First-principles data

r²SCAN run on CaCuBi (10-10) (space group P63mc), 4.0 Å thin film finished: ionization potential = 3.41 eV
r²SCAN run on PdNb2Te6, nanosheet finished: work function Φ = 4.82 eV
r²SCAN run on In2Al5P2As5 (space group R3m) finished: lattice parameter a = 4.059 Å, unit-cell parameter c = 69.73 Å
r²SCAN run on ordered Mg0.4Hg0.6Te0.6S0.2Se0.2 (space group C2221) finished: ΔHf = -0.59 eV per atom
r²SCAN run on Ti2WAl (110) (space group Fm-3m), 6.7 Å thin film finished: mean nearest-neighbour distance = 2.681 Å, geometric slab thickness excluding atomic radii = 4.487 Å, minimum nearest-neighbour distance = 2.615 Å
SCAN+rVV10 run on Cs4BiSbO5 (space group Cm) (remark: doubtful: it includes the strain energy of another functional's geometry) finished: ΔHf = -1.58 eV per atom
HSE06+D3(BJ) run on TaMo2ReSe8 (space group Pmm2) finished: cell volume per atom = 18.7 Å^3/atom
GGA-PBEsol run on Zr8CO3 (space group C2/m), V_Zr^{×} center (site 3 of 3), supercell size: 36 atoms finished: density of states within about 0.4 eV of the Fermi energy = 0.700 states/eV per atom
HSE run on CsScHgF6 (space group P312), O_F center, O doping level: 16.7% finished: theoretical maximum bandgap in the neighbourhood of the Fermi energy = 3.199 eV, theoretical energy of the lowest unoccupied state relative to the highest occupied state = 3.199 eV, total spin moment ms of the cell = 1 Bohr magnetons, maximum local spin moment = 0.887 Bohr magnetons
r²SCAN run on Rb4SeTe (space group R-3m), neutral Se vacancy, 24-atom cell finished: average outward movement of the atoms coordinating the defect site = 0.139 Å, maximum atomic displacement in the host lattice = 0.170 Å
r2SCAN+SOC run on TiIr2Ga (100) (space group I4/mmm), 8.1 Å thin film (remark: doubtful) finished: density of states within about 0.2 eV of the Fermi energy = 0.656 states/eV per atom
PET-OMat-S (machine-learned potential) run on O'3-NaNiO2 (100) (space group C2/m), 5.0 Å thin film finished: surface formation energy = 1.06 J/m2